| compound | case | method | remark | molecular E_ads, negative for exothermic adsorption [eV] |
|---|---|---|---|---|
| amorphous HfO2 film surface with an areal OH density of 6.7/nm² | trichloro(cyclopentadienyl)hafnium adsorbed on a full inhibitor layer of bis(dimethylamino)dimethylsilane (bound by SiMe2(NMe2)2 + H* → SiC4H12N* + C2H7N; 1.7 per nm²), surface cell area 1.19 nm² | optB88-vdW//r2SCAN+rVV10 | not checked against measurements; one patch of a glass that a learned potential made | -0.73 |
| TiN(111) ending in a complete oxygen layer at the would-be nitrogen sites, with every third O atom bonded to H | tetrakis(dimethylamido)zirconium adsorbed, surface cell area 0.93 nm² | optB88-vdW//r2SCAN+rVV10 | not checked against measurements; a lower, reacted state exists | -0.78 |
| amorphous InGaZnO4 with 6.9 OH per nm² | HfCl4 adsorbed on a full inhibitor layer of aniline (bound by aniline + OH* → C6H6N* + H2O; 4.3 per nm²), 1.16 nm² cell | optB88-vdW//r2SCAN+rVV10 | not checked against measurements; one patch of a glass that a learned potential made; the slab has a lower form | -0.67 |
| bare W(110) surface | tetrakis(tert-butoxo)hafnium adsorbed on a full inhibitor layer of 3-hexyne (bound by hexyne → C6H9* + ½ H2; 3.4 per nm²), less one molecule per cell,, surface cell area 1.48 nm² | r2SCAN+rVV10 | not checked against measurements | -1.07 |
| hydroxylated monoclinic ZrO2(-111), with 4.5 bridging OH per nm² | MoO2Cl2 adsorbed on a full inhibitor layer of ethanol (bound by EtOH + OH* → C2H5O* + H2O; 4.5 per nm²), less one molecule per cell,, 1.33 nm² cell | optB88-vdW//r2SCAN+rVV10 | not checked against measurements; includes a rearrangement of the surface | -1.91 |
| amorphous SiO2 film surface with an areal OH density of 4.1/nm² | (dimethylamino)dimethyl(3,3,3-trifluoropropyl)silane adsorbed, surface cell area 1.45 nm² | rev-vdW-DF2//r2SCAN+rVV10 | not checked against measurements; one patch of a glass that a learned potential made; the slab has a lower form | -1.11 |
| bare Ru(0001) | RuO4 adsorbed on a full inhibitor layer of isopropanol (bound by iPrOH → C3H7O* + ½ H2; 3.8 per nm²), 1.57 nm² cell | rev-vdW-DF2//r2SCAN+rVV10 | not checked against measurements; the inhibitors move aside, over an unknown barrier | -4.04 |
| bare Cu(111) surface | tetrakis(dimethylamido)zirconium adsorbed on a full inhibitor layer of acetylacetone (enol) (bound by Hacac → C5H7O2* + ½ H2; 2.7 per nm²), less one molecule per cell,, surface cell area 1.48 nm² | r2SCAN+rVV10 | not checked against measurements; the inhibitors move aside, over an unknown barrier | -1.20 |
| bare Mo(110) surface | MoCl5 adsorbed on a full inhibitor layer of 1,3-dimethylimidazol-2-ylidene (bound by IMe → C5H7N2* + ½ H2; 2.6 per nm²), surface cell area 1.54 nm² | r2SCAN+rVV10 | not checked against measurements | -3.51 |
| NH2/NH3-terminated AlN(0001), with NH2 on 3/4 and NH3 on 1/4 of the topmost Al atoms | pyridine adsorbed, surface cell area 1.00 nm² | r2SCAN+rVV10 | not checked against measurements; the polar slab has an unscreened field | -0.53 |
| bare Pt(111) surface | HfCl4 adsorbed on a full inhibitor layer of acetic acid (bound by AcOH → C2H3O2* + ½ H2; 7.2 per nm²), less one molecule per cell,, surface cell area 1.67 nm² | optB88-vdW//r2SCAN+rVV10 | not checked against measurements | -1.07 |
| Si(100)-(2×1) with H-Si-Si-H surface dimers (one H per dimer atom) | TiI4 adsorbed, surface cell area 1.18 nm² | r2SCAN+rVV10 | not checked against measurements | -0.45 |
| non-crystalline Si3N4 with 4.3 surface NH2 and 4.3 surface NH per square nanometer | tricarbonyl(trimethylenemethane)ruthenium adsorbed on a full inhibitor layer of butanoic acid (bound by nPrCOOH + NH2* → C4H7O2* + NH3; 4.3 per nm²), surface cell area 1.16 nm² | optB88-vdW//r2SCAN+rVV10 | not checked against measurements; one patch of a glass that a learned potential made; the slab has a lower form | -0.77 |
| amorphous Al2O3 with 7.2 OH per nm² | trimethoxy(phenyl)silane adsorbed, 2.22 nm² cell | ωB97M-V//r2SCAN+rVV10 | not checked against measurements; one patch of a glass that a learned potential made; the slab has a lower form | -1.79 |
| Ge(100)-(2×1), with one H on each dimer atom | (dimethylamino)trimethylsilane adsorbed, 1.28 nm² cell | ωB97M-V//r2SCAN+rVV10 | not checked against measurements | -0.52 |
| bare C54-phase TiSi2(001) | bis(tert-butylimido)bis(dimethylamido)molybdenum adsorbed, surface cell area 1.57 nm² | optB88-vdW//r2SCAN+rVV10 | not checked against measurements; includes a rearrangement of the surface; the adsorbed molecule has a nearly broken bond; the slab has a lower form | -3.62 |
| amorphous Ta2O5 with 4.7 OH per nm² | Mo(CO)6 adsorbed, 1.27 nm² cell | r2SCAN+rVV10 | not checked against measurements; one patch of a glass that a learned potential made; the slab has a lower form | -0.81 |